Within harmonic transition-state theory on RPBE//rev-vdW-DF2, the reaction Ti(NH2)CpCl3* → Ti(HCl)Cp(NH)Cl2* on N/Ti-terminated TiN(100) (remark: a bond is so stretched that an adsorbate may be little more than its pieces; no saddle, and the path may rise further) is found to have a log10(k_rev/s⁻¹) at 300 °C of 10.5.

Within harmonic transition-state theory on rev-vdW-DF2, the dissociation of adsorbed Ta(CH3O)4(NH2) to adsorbed Ta(CH3O)3(NH2) and CH3O on N-terminated ε-TaN(10-11) (remark: this method missed its lab check on barriers) is found to have a lg(k_rev/s⁻¹) at 300 °C, site-normalised, unit coverages of 0.5.

Within harmonic transition-state theory on r2SCAN+rVV10//rev-vdW-DF2, the decomposition of surface-bound SiH2I2 to surface-bound SiH2I and iodine adatom on Mo(110) (remark: the same calculation in rev-vdW-DF2 missed its lab check on barriers; it probably has a faster way to split; no saddle, as the path falls straight to the products; a reactant or product has no intact minimum; further bonds break past the saddle) is found to have a lg(k_rev/s⁻¹) at 300 °C, site-normalised, unit coverages of -20.8.

Within harmonic transition-state theory on r2SCAN+rVV10//rev-vdW-DF2, the reaction Si3H8* → SiH3SiH2* + SiH3* on Si-terminated tetragonal WSi2(112) precovered with 12.9 O per nm² (1.24 nm² cell) (remark: the same calculation in rev-vdW-DF2 missed its lab check on clean surfaces' barriers; the surface itself rearranges; the layer rearranges into a higher form than its reference, and a lower one may exist; may include a further rebuilding of the surface; a lower path may have been missed; no saddle, and the path may rise further) is found to have a lg(k_rev/s⁻¹) at 300 °C, site-normalised, unit coverages of -10.5 and a decadic logarithm of the reactive sticking coefficient at 300 °C in the absence of blocking by the layer of -24.3.

Within harmonic transition-state theory on r2SCAN+rVV10//rev-vdW-DF2, surface reaction Si3H8* → SiH3SiH2* + SiH3* over Si-terminated C54-phase TiSi2(111) pre-covered by 3.7 adsorbed N(CH3)2 per square nanometre (A = 1.36 nm²) (remark: the same calculation in rev-vdW-DF2 missed its lab check on clean surfaces' barriers; the layer rearranges into a higher form than its reference, and a lower one may exist; a lower path, on which other bonds change too, may exist) is found to have a lg(k_rev/s⁻¹) at 300 °C, site-normalised, unit coverages of -0.9.

Within harmonic transition-state theory on r2SCAN+rVV10//rev-vdW-DF2, the surface reaction MoBr4* + Si* ⟶ MoBr3* + SiBr* over Si-terminated Mo3Si(110) with 17.7 nm⁻² of preadsorbed Si (A = 1.35 nm²) (remark: the same calculation in rev-vdW-DF2 missed its lab check on clean surfaces' barriers; the surface itself rearranges; an adsorbed state may be short-lived; the barrier may be too high, as the path starts above the reactants' lowest state; the search may have missed a lower arrangement of the layer; a lower path, on which other bonds change too, may exist; the barrier may be too low, as DFT didn't follow the whole path; DFT didn't follow the whole path) is found to have a lg(k_rev/s⁻¹) at 300 °C, site-normalised, unit coverages of -11.1.

Within harmonic transition-state theory on rev-vdW-DF2, Co(CO)3(NO)* → Co(CO)3* + NO* on Co/Si-terminated CoSi2(110) (remark: this method missed its lab check on barriers; the saddle has no imaginary mode on a rigid slab; it probably has a faster way to split) is found to have a lg(k_rev/s⁻¹) at 300 °C, site-normalised, unit coverages of 8.0 and a log10 of the reaction probability per gas-surface collision at 300 °C of 0.0.

Within harmonic transition-state theory on RPBE//rev-vdW-DF2, dissociation of adsorbed SiH2I2 into SiHI2* and H* on Si-terminated MoSi2(112) (tetragonal phase) bearing 4.0 PF3 per nm² (A = 1.24 nm²) (remark: the surface itself rearranges; the layer rearranges into a lower form than its reference; an adsorbed state may be short-lived; the layer has a lower arrangement that the search missed; the search may have missed a lower arrangement of the layer; only an estimate, as no saddle converged; may be too fast, as any rise to the separated fragments isn't counted) is found to have a lg(k_rev/s⁻¹) at 300 °C, site-normalised, unit coverages of -3.4.

the reaction HCOOH* → HCO* + OH* on Rh(111) precovered with 1.9 (Cp) per nm² (1.57 nm² cell) was studied in harmonic transition-state theory on r2SCAN+rVV10//rev-vdW-DF2 (remark: the same calculation in rev-vdW-DF2 missed its lab check on clean surfaces' barriers; the slab's lower magnetic state isn't used), where its lg(k_rev/s⁻¹) at 300 °C, site-normalised, unit coverages equals 7.9.

the reaction Sc(N(CH3)2)2* + H* → Sc(N(CH3)2)* + HN(CH3)2* on Sc/Si-terminated ScSi(010) (axes c < a < b) was studied in harmonic transition-state theory on optB88-vdW//rev-vdW-DF2 (remark: the same calculation in rev-vdW-DF2 missed its lab check on barriers; the saddle is only one stage's, and another may be higher; DFT didn't follow the whole path), where its lg(k_rev/s⁻¹) at 300 °C, site-normalised, unit coverages equals 12.2.

Within harmonic transition-state theory on r2SCAN+rVV10//rev-vdW-DF2, iodine transfer from adsorbed SiI3CH3 to the Si-terminated HfSi(210) surface (b < c < a setting) to form adsorbed SiI2CH3 (remark: the same calculation in rev-vdW-DF2 missed its lab check on barriers; it probably has a faster way to split; no saddle was found on the path) is found to have a lg(k_rev/s⁻¹) at 300 °C, site-normalised, unit coverages of 4.5 and a log10 of the reaction probability per gas-surface collision at 300 °C of 0.0.

the reaction W(Cp)* + O* → W(cyclo[CCHCHCHCH])* + OH* on W(110) was studied in harmonic transition-state theory on rev-vdW-DF2 (remark: this method missed its lab check on barriers; an adsorbate's ring lies on the surface, and has nearly left its metal), where its lg(k_rev/s⁻¹) at 300 °C, site-normalised, unit coverages equals 8.9.

the reaction CHCHCHCC* + O* → CCHCHCC* + OH* on Ir(100) was studied in harmonic transition-state theory on r2SCAN+rVV10//rev-vdW-DF2 (remark: the same calculation in rev-vdW-DF2 missed its lab check on barriers), where its lg(k_rev/s⁻¹) at 300 °C, site-normalised, unit coverages equals 9.9.

the step SiH2I2* → SiHI2* + H* on EtCp-precovered NiSi(111) (Ni/Si termination, 1.9 EtCp nm⁻²) (A = 1.54 nm²) was studied in harmonic transition-state theory on RPBE//rev-vdW-DF2 (remark: the saddle has no imaginary mode on a rigid slab), where its lg(k_rev/s⁻¹) at 300 °C, site-normalised, unit coverages equals 1.1 and its decadic logarithm of the reactive sticking coefficient at 300 °C in the absence of blocking by the layer equals -8.0.

Within harmonic transition-state theory on rev-vdW-DF2, the reaction Al(dmap)(CH3)2* → Al(CH3)2* + dmap* on Ni(111) (dmap: 1-dimethylamino-2-propoxide) (remark: this method missed its lab check on barriers; only an estimate, as no saddle converged; further bonds break past the saddle) is found to have a lg(k_rev/s⁻¹) at 300 °C, site-normalised, unit coverages of 2.4 and a log10 of the reaction probability per gas-surface collision at 300 °C of -4.6.

Within harmonic transition-state theory on optB88-vdW//rev-vdW-DF2, the reaction Al(CH3)3* → Al(CH3)2* + CH3* on Al/Sc-terminated Al3Sc(111) precovered with 8.6 Cl per nm² (A = 1.16 nm²) (remark: the same calculation in rev-vdW-DF2 missed its lab check on clean surfaces' barriers; the layer rearranges into a higher form than its reference, and a lower one may exist) is found to have a lg(k_rev/s⁻¹) at 300 °C, site-normalised, unit coverages of -2.2.

the reaction Ru(cymene)(chd)* + O* → Ru(chd)* + cyclo[C(CH(CH3)2)CHCHC(CH3)(O)CHCH]* on Ru(10-11) (chd: 1,3-cyclohexadiene, cymene: p-cymene) was studied in harmonic transition-state theory on RPBE//rev-vdW-DF2 (remark: an adsorbate's ring lies on the surface, and has nearly left its metal; the path may rise further; only an estimate, as no saddle converged), where its lg(k_rev/s⁻¹) at 300 °C, site-normalised, unit coverages equals -12.3.

the surface reaction cyclo[CH2CH2CHCHCH2CHCHCH]ad → cyclo[CH2CHCHCH2CHCHCHCH]ad + Had on Al/Cu-terminated θ-CuAl2(101) was studied in harmonic transition-state theory on rev-vdW-DF2 (remark: this method missed its lab check on barriers; the surface itself rearranges), where its lg(k_rev/s⁻¹) at 300 °C, site-normalised, unit coverages equals 7.0.

the reaction CuI* + Zn* → ZnI* + Cu* on Cu(111) was studied in harmonic transition-state theory on RPBE//rev-vdW-DF2 (remark: an adsorbate has partly split; no saddle, and the path may rise further), where its lg(k_rev/s⁻¹) at 300 °C, site-normalised, unit coverages equals 11.6.

the reaction AlH2(Cp)* → AlH2* + (Cp)* on Al-terminated NiAl(100) was studied in harmonic transition-state theory on rev-vdW-DF2 (remark: this method missed its lab check on barriers; the barrier may be far too high, as the top wasn't joined to the reactant; no saddle, as the path falls straight to the products), where its lg(k_rev/s⁻¹) at 300 °C, site-normalised, unit coverages equals 4.6 and its log10 of the reaction probability per gas-surface collision at 300 °C equals 0.0.

the reaction Ti(CH3)Cl3* + SiH3* → Ti(CH3)Cl2* + SiH3Cl* on Si/Ti-terminated Ti5Si3(0001) was studied in harmonic transition-state theory on optB88-vdW//rev-vdW-DF2 (remark: the same calculation in rev-vdW-DF2 missed its lab check on barriers; the program warned about an electronic state; no saddle was found on the path), where its lg(k_rev/s⁻¹) at 300 °C, site-normalised, unit coverages equals 1.1.

the reaction Pt(MeCp)(CH3)3* → Pt(MeCp)(CH2)(CH3)2* + H* on Pt(111) was studied in harmonic transition-state theory on RPBE//rev-vdW-DF2 (remark: an adsorbate's ring lies on the surface, and has nearly left its metal), where its lg(k_rev/s⁻¹) at 300 °C, site-normalised, unit coverages equals 3.4.

Within harmonic transition-state theory on r2SCAN+rVV10//rev-vdW-DF2, the elementary step SiH3Cl(ads) → SiH3(ads) + Cl(ads) on PF3-precovered (2.9 nm⁻²) δ-Ni2Si(100) with Ni termination, indexed in the b < a < c setting (A = 1.05 nm²) (remark: the same calculation in rev-vdW-DF2 missed its lab check on clean surfaces' barriers; the layer rearranges into a higher form than its reference, and a lower one may exist; the barrier may be too high, as the path starts above the reactants' lowest state) is found to have a lg(k_rev/s⁻¹) at 300 °C, site-normalised, unit coverages of 2.7.

Within harmonic transition-state theory on rev-vdW-DF2, the reaction Al(CH3CH(CH2)CH3)* + H* → Al* + CH3CH(CH3)CH3* on Al/Cu-terminated η2-CuAl(001) (axes b < c < a) (remark: this method missed its lab check on barriers) is found to have a lg(k_rev/s⁻¹) at 300 °C, site-normalised, unit coverages of -0.1.

Within harmonic transition-state theory on r2SCAN+rVV10//rev-vdW-DF2, the reaction Ru(cyclo[CCHCHCHCHCH])(chd)* → Ru(chd)* + cyclo[CCHCHCHCHCH]* on Al/Ru-terminated RuAl(110) (chd: 1,3-cyclohexadiene) (remark: the same calculation in rev-vdW-DF2 missed its lab check on barriers; the slab's lower magnetic state isn't used) is found to have a lg(k_rev/s⁻¹) at 300 °C, site-normalised, unit coverages of 3.8.

SiF3I* → SiF3* + I* on Si-terminated ZrSi2(021) (c < a < b) was studied in harmonic transition-state theory on RPBE//rev-vdW-DF2 (remark: the saddle is mainly another motion than the bond's breaking), where its lg(k_rev/s⁻¹) at 300 °C, site-normalised, unit coverages equals -2.1 and its log10 of the reaction probability per gas-surface collision at 300 °C equals -8.3.

the splitting of adsorbed SiH2I2 into adsorbed SiH2I and one iodine adatom on Si-terminated TaSi2(10-12) with silicon predeposited at an areal density of 11.8 atoms/nm² (A = 1.53 nm²) was studied in harmonic transition-state theory on RPBE//rev-vdW-DF2, where its lg(k_rev/s⁻¹) at 300 °C, site-normalised, unit coverages equals -4.9 and its log10 of the reaction probability per gas-surface collision at 300 °C equals -13.2.

the reaction AlH(CH3)2* → Al(CH3)2* + H* on Al-terminated Al3Ti(110) precovered with 3.6 N(CH3)2 per nm² (1.4 nm² cell) was studied in harmonic transition-state theory on rev-vdW-DF2 (remark: this method missed its lab check on clean surfaces' barriers; the layer rearranges into a higher form than its reference, and a lower one may exist; an adsorbed state may be short-lived; only an estimate, as no saddle converged), where its lg(k_rev/s⁻¹) at 300 °C, site-normalised, unit coverages equals 11.6.

Within harmonic transition-state theory on rev-vdW-DF2, SiH2Cl2(ads) → SiHCl2(ads) + H(ads) on iPr-dad-precovered (0.6 nm⁻²) Co/Si-terminated CoSi(100) (1.56 nm² cell, iPr-dad: 1,4-diisopropyl-1,4-diazabutadiene) (remark: this method missed its lab check on clean surfaces' barriers) is found to have a lg(k_rev/s⁻¹) at 300 °C, site-normalised, unit coverages of 9.4 and a decadic logarithm of the reactive sticking coefficient at 300 °C in the absence of blocking by the layer of 0.0.

the SiH2Cl2* → SiHCl2* + H* step on IrSi(011) with Si termination, axes b < a < c, and 8.9 Cl per nm² preadsorbed (A = 1.57 nm²) was studied in harmonic transition-state theory on rev-vdW-DF2 (remark: this method missed its lab check on clean surfaces' barriers; the layer rearranges into a higher form than its reference, and a lower one may exist; an adsorbed state may be short-lived), where its lg(k_rev/s⁻¹) at 300 °C, site-normalised, unit coverages equals -1.0.

the reaction SiH2I2* → SiHI2* + H* on Ru/Si-terminated CsCl-type RuSi(110) precovered with 6.2 CO per nm² (0.97 nm² cell) was studied in harmonic transition-state theory on rev-vdW-DF2 (remark: this method missed its lab check on clean surfaces' barriers), where its lg(k_rev/s⁻¹) at 300 °C, site-normalised, unit coverages equals 4.0 and its decadic logarithm of the reactive sticking coefficient at 300 °C in the absence of blocking by the layer equals -0.3.

the reaction AlH(CH3)2* → Al(CH3)2* + H* on Al/Ir-terminated IrAl(110) precovered with 7.8 Cl per nm² (1.02 nm² cell) was studied in harmonic transition-state theory on optB88-vdW//rev-vdW-DF2 (remark: the same calculation in rev-vdW-DF2 missed its lab check on clean surfaces' barriers; the saddle has no imaginary mode on a rigid slab; the layer rearranges into a higher form than its reference, and a lower one may exist; the saddle is mainly another motion than the bond's breaking), where its lg(k_rev/s⁻¹) at 300 °C, site-normalised, unit coverages equals 6.3.